Calculated properties

Formula; System; Functional; Remark; C_Q(¹⁷O) [MHz]
amorphous indium gallium oxide with an atomic In:Ga ratio of 1:1; O atom (bonded to 3 In at 2.03 to 2.10 Å), defect-free, quenched sample 5; HSE06 on r²SCAN geometries; "such values missed their lab check; a learned potential made the glass"; 4.67
amorphous Ga-Zn oxide (Ga:Zn = 1:2); "O atom (bonded to 2 Ga and 2 Zn; 3.74 Å from the defect) at an O vacancy with one H 4.0 Å away (charge -1; as H on metal; the missing O was bonded to 1 Ga and 2 Zn; the metals nearest to the vacant site are Zn at 1.4 Å, Zn at 1.7 Å, Ga at 2.1 Å, Ga at 3.1 Å and Zn at 3.2 Å)"; LAK on r²SCAN geometries; "such values missed their lab check; a learned potential made the glass; metals trap two of the electrons, and in HSE06 such forms are almost never as stable as charge +1"; -3.63
amorphous gallium zinc oxide with an atomic Ga:Zn ratio of 1:1; "O atom (bonded to 1 Ga and 2 Zn; 3.27 Å from the defect) at an O vacancy with one H 4.0 Å away (charge -1; as H on metal; the missing O was bonded to 2 Ga and 2 Zn; the metals nearest to the vacant site are Ga at 1.3 Å, Zn at 1.8 Å, Zn at 2.1 Å, Zn at 3.2 Å and Zn at 3.4 Å)"; HSE06 on r²SCAN geometries; "such values missed their lab check; a learned potential made the glass; metals trap two of the electrons"; 4.09
amorphous indium gallium oxide with an atomic In:Ga ratio of 1:2; "O atom (bonded to 3 Ga; 3.12 Å from the defect) at interstitial H (charge -1; as H on metal; nearest metals Ga at 1.6 Å, Ga at 2.2 Å, Ga at 2.6 Å, In at 2.8 Å and Ga at 3.1 Å)"; LAK on r²SCAN geometries; "such values missed their lab check; a learned potential made the glass; usually not the lowest form at this charge"; 5.04